{"compound": "hexagonal GaN", "system": "Ca on the Ga site neighboring P on the N site, total magnetic moment 0 μB for q = +1 and 1 μB for q = 0, metastable configuration at q = 0", "method": "DD-r2SCAN", "mass-weighted lattice relaxation ΔQ between the +1 and 0 charge states [amu^½ Å]": 7.41, "largest shift in atomic position between the relaxed +1 and 0 charge states [Å]": 0.68}
{"compound": "sphalerite-type CdTe", "system": "Ag on the Cd site neighboring Cl on the Te site, charge 0, atom: Te with 1 Ag at 2.71 Å and 3 Cd at 2.80 to 2.82 Å, 2.7 Å from the defect", "method": "r²SCAN", "Te Bader charge q (ground state) [e]": -0.53, "defect-induced change in the Bader charge on tellurium [e]": 0.07}
{"compound": "additional zinc atom in the amorphous WO3 matrix", "system": "charge state +2, averaged over cells", "method": "r2SCAN+rVV10 on r2SCAN geometries", "remark": "not checked against measurements; a learned potential made the glass; may be too low, as a lower state was found; a lower path may be missing", "migration barrier over 10 Å from the lowest-energy site [eV]": 1.51}
{"compound": "bare tetragonal SrTiO3(001), SrO-ended", "system": "ordered monolayer of the thiol C4H10S (R-SH → RS* + H*, R = butyl, H* on a surface anion), 4.95 molecules per nm², 3 per cell", "method": "rev-vdW-DF2", "remark": "protons moved, so the layer isn't quite the equation's product", "no. of gauche bonds in tails [per cell]": 0, "average number of bonds formed with the substrate [per molecule]": 2, "mean molecule–substrate sulfur–strontium bond distance [Å]": 3.09}
{"compound": "16-formula-unit rock-salt MgO supercell with 2 Zr_Mg and 4 Li_Mg", "system": "most stable configuration found, fully relaxed (zero stress), space group C2/m, a ≤ b ≤ c in pseudocubic setting, single domain, clamped, 0 K", "method": "PBEsol", "remark": "the same calculation in r2SCAN+rVV10 missed its lab check; r2SCAN+rVV10 misses the rise in permittivity seen in real (Be,Mg)O films", "lowest principal static k-value": 13.8, "intermediate principal component of the diagonalized static dielectric tensor": 14.0, "ε_static (largest eigenvalue)": 15.1}
{"compound": "Nb3Al", "space_group": "Pm-3n", "system": "free-standing 0.98 nm thick (100) film, 7 atomic layers, both faces Al/Nb-terminated", "method": "RPBE on rescaled r2SCAN geometries", "remark": "functionals differ widely on its moments", "largest local magnetic moment on any atom [μB]": 0.10, "minimum local magnetic moment (negative if antiparallel to the largest) [μB]": -0.01, "sum of local magnetic moments per 15-atom cell [μB]": 0.40}
{"compound": "vapor-phase conversion of InF3 to In(N(CH3)2)F2 by protonolysis with HN(CH3)2 (byproduct HF)", "method": "collision-limit rate theory on ωB97M-V//ωB97X-D3(BJ)", "remark": "this method missed its lab check on rates; no saddle was found, and the real rate may be far lower; the pair may be trapped as a complex", "base-10 logarithm of an upper limit to the limiting high-pressure rate constant k_∞ in cm³ molecule⁻¹ s⁻¹ at 100 °C": -14.1, "base-10 logarithm of an upper limit to the limiting high-pressure rate constant k_∞ in cm³ molecule⁻¹ s⁻¹ at 200 °C": -13.3, "base-10 logarithm of an upper limit to the limiting high-pressure rate constant k_∞ in cm³ molecule⁻¹ s⁻¹ at 300 °C": -12.7, "base-10 logarithm of an upper limit to the limiting high-pressure rate constant k_∞ in cm³ molecule⁻¹ s⁻¹ at 400 °C": -12.3}
{"compound": "SiO2 film on Si3N4", "system": "N atom (bonded to 3 Si at 1.70 to 1.92 Å; 2.7 Å from the defect's centre; 1.0 Å into the amorphous Si3N4 from the interface) at an O vacancy (charge -1; spin moment 1 μB; 0.4 Å into the amorphous SiO2 from the interface) in a stack", "method": "PBEsol ΔSCF on HSE06 geometries", "remark": "atoms' shifts narrowly missed their lab check; one small model of the interface; the carrier is trapped on other atoms nearby", "initial-state contribution to the N 1s core-level shift relative to the mean line position inside defect-free amorphous Si3N4 [eV]": -0.78, "final-state relaxation component of the nitrogen 1s photoemission shift from the average line inside the amorphous Si3N4 before the defect is introduced [eV]": -0.05}